DFT results

formula	system	theory	remark	result
the reaction HfCp2Cl2* + H* → HfCp2Cl* + HCl* on Si-terminated HfSi(210) (axes b < c < a)	-	harmonic transition-state theory on rev-vdW-DF2	this method missed its lab check on barriers; freeing the products takes more than this barrier; no saddle, and the path may rise further; a reactant or product has no intact minimum	log10(kf/s⁻¹) at 200 °C, per site at unit coverages -3.2; log10(kf/s⁻¹) at 300 °C, per site at unit coverages -0.3; log10(kf/s⁻¹) at 400 °C, per site at unit coverages 1.8
reaction Ni(acac)* → Ni* + acac* on Al-terminated Ni2Al3(10-11)	acac: acetylacetonate	harmonic transition-state theory on optB88-vdW//rev-vdW-DF2	the same calculation in rev-vdW-DF2 missed its lab check on barriers; the barrier may be too low, as DFT didn't follow the whole path; the barrier may be far too high, as the path may not begin at the reactant's lowest pose; an earlier saddle may be higher	log₁₀ of the forward rate constant kf (s⁻¹) at 200 °C 3.9; log₁₀ of the forward rate constant kf (s⁻¹) at 300 °C 5.6; log₁₀ of the forward rate constant kf (s⁻¹) at 400 °C 6.8; log10 of the backward rate constant in site⁻¹ s⁻¹ at 300 °C and unit coverages 5.2
reaction Ru(cymene)(tmm)* + O* → Ru(cyclo[C(CH(CH3)2)CHCHC(CH2)CHCH])(tmm)* + OH* on Ru(0001) precovered with 5.0 O per nm²	1.59 nm² cell, cymene: p-cymene, tmm: trimethylenemethane	harmonic transition-state theory on optB88-vdW//rev-vdW-DF2	the same calculation in rev-vdW-DF2 missed its lab check on clean surfaces' barriers; may be too fast, as any rise to the separated fragments isn't counted	log10(kf/s⁻¹) at 200 °C, per site at unit coverages 0.3; log10(kf/s⁻¹) at 300 °C, per site at unit coverages 2.5; log10(kf/s⁻¹) at 400 °C, per site at unit coverages 4.1
Ir(CH₂CH)(C₂H₄)* dissociation into Ir(CH₂CH)* and C₂H₄* on Ir(100)	-	harmonic transition-state theory on optB88-vdW//rev-vdW-DF2	the same calculation in rev-vdW-DF2 missed its lab check on barriers; the saddle is mainly another motion than the bond's breaking	log₁₀ of the forward rate constant kf (s⁻¹) at 200 °C 4.2; log₁₀ of the forward rate constant kf (s⁻¹) at 300 °C 5.5; log₁₀ of the forward rate constant kf (s⁻¹) at 400 °C 6.4; log10 of the backward rate constant in site⁻¹ s⁻¹ at 300 °C and unit coverages 8.1
the reaction AlCl* → Al* + Cl* on Al/Rh-terminated RhAl(110) precovered with 5.9 Cl per nm²	1.01 nm² cell	harmonic transition-state theory on RPBE//rev-vdW-DF2	an adsorbed state may be short-lived; only an estimate, as no saddle converged	log₁₀ of the forward rate constant kf (s⁻¹) at 200 °C -6.4; log₁₀ of the forward rate constant kf (s⁻¹) at 300 °C -3.1; log₁₀ of the forward rate constant kf (s⁻¹) at 400 °C -0.8; log10 of the backward rate constant in site⁻¹ s⁻¹ at 300 °C and unit coverages 13.0
step Ti(CH₃)Cl₃* + H* → TiCl₃* + CH₄* on the C54 TiSi₂(131) surface terminated by Si/Ti (setting a < b < c)	-	harmonic transition-state theory on rev-vdW-DF2	this method missed its lab check on barriers	log10(kf/s⁻¹) at 200 °C, per site at unit coverages 4.8; log10(kf/s⁻¹) at 300 °C, per site at unit coverages 6.3; log10(kf/s⁻¹) at 400 °C, per site at unit coverages 7.4; log10 of the backward rate constant in site⁻¹ s⁻¹ at 300 °C and unit coverages -5.1
the reaction Al(N(CH3)2)3* → Al(N(CH3)2)2* + N(CH3)2* on Al-terminated θ-CuAl2(001) precovered with 2.2 dmap per nm²	1.83 nm² cell, dmap: 1-dimethylamino-2-propoxide	harmonic transition-state theory on optB88-vdW//rev-vdW-DF2	the same calculation in rev-vdW-DF2 missed its lab check on clean surfaces' barriers; the layer rearranges into a higher form than its reference, and a lower one may exist; the surface itself rearranges; may be too fast, as any rise to the separated fragments isn't counted	log₁₀ of the forward rate constant kf (s⁻¹) at 200 °C 3.3; log₁₀ of the forward rate constant kf (s⁻¹) at 300 °C 4.9; log₁₀ of the forward rate constant kf (s⁻¹) at 400 °C 6.1
SiH₃CH₃* → SiH₂CH₃* + H* step on Si-terminated Mo₃Si(110) at a PF₃ precoverage of 3.7 nm⁻²	surface cell area 1.35 nm²	harmonic transition-state theory on rev-vdW-DF2	this method missed its lab check on clean surfaces' barriers; the layer rearranges into a higher form than its reference, and a lower one may exist; the saddle has no imaginary mode on a rigid slab	log₁₀ of the forward rate constant kf (s⁻¹) at 200 °C 11.7; log₁₀ of the forward rate constant kf (s⁻¹) at 300 °C 11.9; log₁₀ of the forward rate constant kf (s⁻¹) at 400 °C 12.0; log10 of the backward rate constant in site⁻¹ s⁻¹ at 300 °C and unit coverages 10.1
the reaction PF* → F* + P* on Co/Si-terminated CoSi2(110)	-	harmonic transition-state theory on optB88-vdW//rev-vdW-DF2	the same calculation in rev-vdW-DF2 missed its lab check on barriers	log₁₀ of the forward rate constant kf (s⁻¹) at 200 °C 9.2; log₁₀ of the forward rate constant kf (s⁻¹) at 300 °C 9.8; log₁₀ of the forward rate constant kf (s⁻¹) at 400 °C 10.1; log10 of the backward rate constant in site⁻¹ s⁻¹ at 300 °C and unit coverages -1.2
reaction Al(CH3CH(CH2)CH3)I2* → AlI2* + CH3CH(CH2)CH3* on Al/Cu-terminated η2-CuAl(001) (axes b < c < a)	-	harmonic transition-state theory on r2SCAN+rVV10//rev-vdW-DF2	the same calculation in rev-vdW-DF2 missed its lab check on barriers	log₁₀ of the forward rate constant kf (s⁻¹) at 200 °C 5.8; log₁₀ of the forward rate constant kf (s⁻¹) at 300 °C 6.9; log₁₀ of the forward rate constant kf (s⁻¹) at 400 °C 7.7; log10 of the backward rate constant in site⁻¹ s⁻¹ at 300 °C and unit coverages 8.8; log10 γ at 300 °C, γ = reaction probability per gas-surface collision 0.0
loss of one H atom from adsorbed CH₃CH to the Al/Ru-terminated RuAl(110) surface, leaving CH₂CH* and H*	-	harmonic transition-state theory on optB88-vdW//rev-vdW-DF2	the same calculation in rev-vdW-DF2 missed its lab check on barriers	log₁₀ of the forward rate constant kf (s⁻¹) at 200 °C 12.1; log₁₀ of the forward rate constant kf (s⁻¹) at 300 °C 12.3; log₁₀ of the forward rate constant kf (s⁻¹) at 400 °C 12.5; log10 of the backward rate constant in site⁻¹ s⁻¹ at 300 °C and unit coverages 8.5
the reaction SiH3Cl* → SiH2Cl* + H* on Si-terminated tetragonal MoSi2(112) precovered with 2.4 (CH3)3CN per nm²	1.65 nm² cell	harmonic transition-state theory on RPBE//rev-vdW-DF2	the reactant is unbound in this method, so this means little	log₁₀ of the forward rate constant kf (s⁻¹) at 200 °C -0.3; log₁₀ of the forward rate constant kf (s⁻¹) at 300 °C 1.6; log₁₀ of the forward rate constant kf (s⁻¹) at 400 °C 3.0
dissociation of adsorbed MoO₂Br₂ into adsorbed MoO₂Br and Br on H-precovered Mo(321) (10.8 H atoms per nm²)	surface cell area 1.11 nm²	harmonic transition-state theory on r2SCAN+rVV10//rev-vdW-DF2	the same calculation in rev-vdW-DF2 missed its lab check on clean surfaces' barriers; it may split as it lands; a ligand has nearly left the adsorbed molecule; the layer rearranges into a higher form than its reference, and a lower one may exist; may be too fast, as any rise to the separated fragments isn't counted	log₁₀ of the forward rate constant kf (s⁻¹) at 200 °C 10.2; log₁₀ of the forward rate constant kf (s⁻¹) at 300 °C 10.5; log₁₀ of the forward rate constant kf (s⁻¹) at 400 °C 10.7
bond scission in adsorbed SiH₃F yielding SiH₃* + F* on the Ni/Si termination of NiSi(010) (Miller indices for b < a < c)	-	harmonic transition-state theory on rev-vdW-DF2	this method missed its lab check on barriers	log₁₀ of the forward rate constant kf (s⁻¹) at 200 °C 6.5; log₁₀ of the forward rate constant kf (s⁻¹) at 300 °C 7.6; log₁₀ of the forward rate constant kf (s⁻¹) at 400 °C 8.4; log10 γ at 300 °C, γ = reaction probability per gas-surface collision -1.4
reaction AlH3(N(CH3)3)* → AlH2(N(CH3)3)* + H* on Al-terminated γ-TiAl(110) precovered with 6.6 I per nm²	surface cell area 1.37 nm²	harmonic transition-state theory on RPBE//rev-vdW-DF2	the layer rearranges into a higher form than its reference, and a lower one may exist; it may split as it lands; the surface itself rearranges; may include a further rebuilding of the surface; no saddle was found on the path; may be too fast, as any rise to the separated fragments isn't counted; the reactant is unbound in this method, so this means little	log₁₀ of the forward rate constant kf (s⁻¹) at 200 °C 12.9; log₁₀ of the forward rate constant kf (s⁻¹) at 300 °C 12.9; log₁₀ of the forward rate constant kf (s⁻¹) at 400 °C 13.0
dissociation of adsorbed AlH(CH₃)₂ into adsorbed AlH(CH₃) and CH₃ on the Al/Ir-terminated IrAl(110) surface bearing 2.9 CH₂CHCH₂ per nm²	surface cell area 1.02 nm²	harmonic transition-state theory on RPBE//rev-vdW-DF2	the barrier may be far too high, as the path may not begin at the reactant's lowest pose	log₁₀ of the forward rate constant kf (s⁻¹) at 200 °C -1.1; log₁₀ of the forward rate constant kf (s⁻¹) at 300 °C 1.3; log₁₀ of the forward rate constant kf (s⁻¹) at 400 °C 3.0; log₁₀ of the reaction probability per gas-surface collision at 300 °C, without blocking by the layer -2.8
dissociation of adsorbed RhH(PF₃)₄ into adsorbed Rh(PF₃)₄ and H on O-precovered Rh(111) (7.6 O atoms per nm²)	surface cell area 1.57 nm²	harmonic transition-state theory on RPBE//rev-vdW-DF2	an adsorbed state may be short-lived; it may split as it lands; the layer has a lower arrangement that the search missed; the search may have missed a lower arrangement of the layer; may be too fast, as any rise to the separated fragments isn't counted; the reactant is unbound in this method, so this means little	log₁₀ of the forward rate constant kf (s⁻¹) at 200 °C -4.9; log₁₀ of the forward rate constant kf (s⁻¹) at 300 °C -2.0; log₁₀ of the forward rate constant kf (s⁻¹) at 400 °C 0.1
CHCC* → CCC* + H* on the Al-terminated D0₂₃ ZrAl₃(110) surface	-	harmonic transition-state theory on RPBE//rev-vdW-DF2	-	log₁₀ of the forward rate constant kf (s⁻¹) at 200 °C 1.5; log₁₀ of the forward rate constant kf (s⁻¹) at 300 °C 3.5; log₁₀ of the forward rate constant kf (s⁻¹) at 400 °C 5.0; log10 of the backward rate constant in site⁻¹ s⁻¹ at 300 °C and unit coverages 1.8
reaction TaH3(NH3)Cp2* → TaH2(NH3)Cp2* + H* on N-terminated ε-TaN(10-11)	-	harmonic transition-state theory on optB88-vdW//rev-vdW-DF2	the same calculation in rev-vdW-DF2 missed its lab check on barriers; an adsorbate's ring lies on the surface, and has nearly left its metal; a lower path, on which other bonds change too, may exist	log₁₀ of the forward rate constant kf (s⁻¹) at 200 °C 8.8; log₁₀ of the forward rate constant kf (s⁻¹) at 300 °C 9.6; log₁₀ of the forward rate constant kf (s⁻¹) at 400 °C 10.1; log10 of the backward rate constant in site⁻¹ s⁻¹ at 300 °C and unit coverages -3.3
the reaction Al(EtCp)I* → AlI* + (EtCp)* on Al-terminated NiAl(100)	-	harmonic transition-state theory on r2SCAN+rVV10//rev-vdW-DF2	the same calculation in rev-vdW-DF2 missed its lab check on barriers; an adsorbate's ring lies on the surface, and has nearly left its metal; the barrier may be far too high, as the path may not begin at the reactant's lowest pose	log₁₀ of the forward rate constant kf (s⁻¹) at 200 °C 8.6; log₁₀ of the forward rate constant kf (s⁻¹) at 300 °C 9.6; log₁₀ of the forward rate constant kf (s⁻¹) at 400 °C 10.3
SiH₂I₂* → SiH₂I* + I* on Cl-precovered, Si-terminated NbSi₂(101̄2) (9.1 Cl/nm²)	surface cell area 1.53 nm²	harmonic transition-state theory on RPBE//rev-vdW-DF2	the surface itself rearranges; the layer rearranges into a lower form than its reference; it may split as it lands; the layer has a lower arrangement that the search missed; counts from the reactant's rearranged layer; the top may be too high, as its layer is in a higher form than the reactant's; the search may have missed a lower arrangement of the layer; may include a further rebuilding of the surface; the reactant is unbound in this method, so this means little	log₁₀ of the forward rate constant kf (s⁻¹) at 200 °C -30.8; log₁₀ of the forward rate constant kf (s⁻¹) at 300 °C -23.3; log₁₀ of the forward rate constant kf (s⁻¹) at 400 °C -18.0
elementary step Hf(NH₂)F* + H* → Hf(NH₂)* + HF* on Hf/N-terminated HfN(100)	-	harmonic transition-state theory on optB88-vdW//rev-vdW-DF2	the same calculation in rev-vdW-DF2 missed its lab check on barriers; freeing the products takes more than this barrier; the path's real top is probably higher; only an estimate, as no saddle converged; a reactant or product has no intact minimum	log10(kf/s⁻¹) at 200 °C, per site at unit coverages -20.5; log10(kf/s⁻¹) at 300 °C, per site at unit coverages -14.4; log10(kf/s⁻¹) at 400 °C, per site at unit coverages -10.1
elementary step CH₃CHOH* + * → CH₃CHO* + H* on Ni(111)	-	harmonic transition-state theory on r2SCAN+rVV10//rev-vdW-DF2	the same calculation in rev-vdW-DF2 missed its lab check on barriers	log₁₀ of the forward rate constant kf (s⁻¹) at 200 °C 6.7; log₁₀ of the forward rate constant kf (s⁻¹) at 300 °C 7.8; log₁₀ of the forward rate constant kf (s⁻¹) at 400 °C 8.7; log10 of the backward rate constant in site⁻¹ s⁻¹ at 300 °C and unit coverages 1.6